Calculated properties

r²SCAN+rVV10 predicts that a neutral Sb atom on Si's site in (001)-oriented silicon strained −1.5% in plane, with its 2×1 surface capped by hydrogen (slab area 2.29 nm² per cell) (remark: this method missed its lab check; a state is metallic, and so sensitive to the k-mesh) has a segregation energy from the ninth atomic layer to the sixth atomic layer (negative if favourable) of 0.00 eV and a segregation energy from the ninth atomic layer to the top atomic layer, with that site's H gone to the gas as ½ H2 (negative if favourable) of -1.29 eV. rev-vdW-DF2//r²SCAN+rVV10 predicts that a neutral P atom on Si's site in clean Si(001)-(2×1) (periodic surface cell, 2.36 nm²) (remark: r2SCAN+rVV10 missed its lab check) has a segregation energy from the ninth to the sixth atomic layer, negative if favourable of -0.12 eV. rev-vdW-DF2//r²SCAN+rVV10 gives a neutral As atom on Si's site in clean Si(001)-2×1 (2.36 nm² cell) (remark: r2SCAN+rVV10 missed its lab check) a segregation energy from the ninth to the sixth atomic layer, negative if favourable of -0.11 eV. RPBE//r²SCAN+rVV10 gives a neutral C atom on Si's site in H-covered Si(001)-2×1, strained by −1.5% in its plane (2.29 nm² cell) (remark: r2SCAN+rVV10 missed its lab check) a segregation energy from the ninth to the sixth atomic layer, negative if favourable of -0.03 eV. RPBE//r²SCAN+rVV10 gives a neutral In atom on Si's site in Si(001)-(2×1)-H surface with the in-plane lattice strained +3.0% from its unstrained value (periodic surface cell, 2.51 nm²) (remark: r2SCAN+rVV10 missed its lab check) a segregation energy from the ninth to the sixth atomic layer, negative if favourable of -0.02 eV and a segregation energy from the ninth atomic layer to the top atomic layer, with that site's H gone to the gas as ½ H2 (negative if favourable) of -0.71 eV. r²SCAN+rVV10 gives a neutral Ge atom on Si's site in Si(001)-(2×1)-H surface with the in-plane lattice strained +1.5% from its unstrained value (periodic surface cell, 2.44 nm²) (remark: this method missed its lab check) a segregation energy from the ninth to the sixth atomic layer, negative if favourable of 0.00 eV. rev-vdW-DF2//r²SCAN+rVV10 gives a neutral Sn atom on Si's site in clean Si(001)-2×1 (4-dimer supercell) (periodic surface cell, 1.18 nm²) (remark: r2SCAN+rVV10 missed its lab check) a segregation energy from the ninth to the sixth atomic layer, negative if favourable of -0.02 eV. r²SCAN+rVV10 gives a neutral Pb atom on Si's site in Cl-covered Si(001)-2×1 (2.36 nm² cell) (remark: this method missed its lab check) a segregation energy from the ninth to the sixth atomic layer, negative if favourable of -0.02 eV.